gaseous PbO⁺, doublet, cation of: lead monoxide | ωB97X-D3(BJ) | interatomic distance d(Pb-O) 2.062 angstrom